Calculated properties

crystal	symmetry	case	theory	remark	result
the reaction SiBr2* → SiBr* + Br* on Si/Ti-terminated C54-TiSi2(131) (axes a < b < c)	-	-	RPBE//rev-vdW-DF2	no saddle, as the path falls straight to the products; a reactant or product has no intact minimum	peak energy of the proposed reaction pathway with respect to the gaseous reactant -2.70 eV
perovskite CaHfO3	-	(001) film at 0% biaxial strain, space group Pnma, pseudocubic axes a ≤ b	PBEsol on r²SCAN+rVV10 geometries	this method missed its lab check; functionals give different space groups	electronic contribution to the permittivity along a 4.46; clamped-ion permittivity along the b axis 4.39; high-frequency dielectric constant along c 4.46
trigonal Pt2Al3	P-3m1	interstitial aluminum	r²SCAN + transition-state theory with r²SCAN vibrations	this method missed its lab check on diffusion in compounds	base-10 logarithm of the point-defect diffusivity (cm²/s) at 300 °C for migration within the basal plane -12.4
bare Cu(111) surface	-	Si atom (in Br3Si; bonded to 3 Br, and to 3 Cu of the surface) of reacted SiBr4 (split into Br3Si (on Cu) and Br (on Cu)), 1.14 nm⁻² coverage	r²SCAN ΔSCF on r²SCAN+rVV10 geometries	not checked against measurements; other products may be lower	shift in Si 2p3/2 core ionisation energy (binding energy plus adsorbate-free surface work function) relative to silicon attached to 4 Br in SiBr4 gas -3.47 eV; initial-state Si 2p3/2 binding energy shift (vs. Si bound to 4 Br in gaseous SiBr4, work function of the adsorbate-free surface added) -0.80 eV; screening contribution ΔE_scr to the Si 2p3/2 XPS shift from Si with 4 Br nearest neighbours in SiBr4 vapour, after adding the surface's pre-adsorption work function -2.67 eV
H at an interstitial site in amorphous In-Ga oxide (In:Ga = 1:1 at. ratio)	-	realization no. 1 of the 180-atom cell	r²SCAN + transition-state theory	a learned potential made the glass; the activation energy is too high, to judge by measurements	lg(D / cm² s⁻¹) at 100 °C for q = +1 -19.8; lg(D / cm² s⁻¹) at 200 °C for q = +1 -16.0; lg(D / cm² s⁻¹) at 300 °C for q = +1 -13.5; lg(D / cm² s⁻¹) at 400 °C for q = +1 -11.7
CH2CHNCH2 adsorbed on Si-terminated NiSi2(111)	-	-	detailed balance with unit sticking on optB88-vdW//rev-vdW-DF2	the same calculation in rev-vdW-DF2 missed its lab check on binding energies	log10 k_des(200 °C) in s⁻¹ -1.6; log10 k_des(300 °C) in s⁻¹ 1.9; log10 k_des(400 °C) in s⁻¹ 4.3
unsupported 2-cation-layer (001) slab cleaved from ferroelectric o-HfO2 (Pca21)	-	[001] polar axis, 1×2 in-plane cell, O²⁻ excess on the positive side and deficit on the negative side of 1 each per 52 Å² cell, sides defined by the as-cut polarization	LDA on r²SCAN+rVV10 geometries	not checked against measurements; the film left that phase as it relaxed, and what it became depends on the search; rough, as the bare film leaves this phase	total-energy difference from the pristine slab per charge pair introduced at the surfaces (negative = stabilizing) -0.490 eV
amorphous SiC:H with a hydrogen content of 42 at.% (simulation cell Si40C44H60)	-	one Kr atom, lowest-energy site in one cell, centered 2.27 Å from the nearest atom of the pristine glass, shortest contact Kr–H 2.40 Å	rev-vdW-DF2 on r²SCAN+rVV10 geometries	not checked against measurements; the glass is a bond-switching model	dissolution energy (referenced to the free gas, negative if favorable) 0.28 eV